Calculated properties

compound; system; theory; remark; quadrupole coupling C_Q of ¹⁷O [MHz]; field-gradient asymmetry η
amorphous 4:1:1 indium-gallium-zinc oxide; "O atom (bonded to 2 In and 2 Zn; 3.84 Å from the defect) at interstitial H (charge -1; as a hydroxyl; nearest metals Ga at 2.5 Å, In at 2.6 Å, In at 2.7 Å, Ga at 2.8 Å and In at 3.1 Å)"; r2SCAN; "such values missed their lab check; a learned potential made the glass; metals trap two of the electrons, and in HSE06 such forms are almost never as stable as charge +1; includes a lasting rearrangement of the glass"; 3.39; 0.43